Crystal & System & Theory & Remark & Result \\
\hline
S_Co defect 4.1 Å beneath the Al/Co-terminated (110) surface of CoAl & - & rev-vdW-DF2 & - & height of S above the clean surface's top atoms -3.60 Å; displacement of S from the lattice site 0.65 Å; distance from S to the nearest Al 2.28 Å; distance from S to the nearest Co 2.43 Å; Bader charge of S -1.50 e; largest displacement of a host atom 0.46 Å \\
β-Si₃N₄(0001) with 6.0 NH₂/nm² and 6.0 NH/nm² & band of the bend of NH bonded to two Si (one mode per cell) at the reacting site after the step N-HfCl3* + N2H4 → N-HfCl2(NHNH2)* + HCl (earlier: HfCl4 binds at N-H and loses Cl as HCl), simulation cell of 1.5 nm² & r²SCAN+rVV10 & such values missed their lab check in r2SCAN+rVV10; the product may have lower forms & harmonic wavenumber 1176 cm-1; harmonic wavenumber with D in place of H 997 cm-1 \\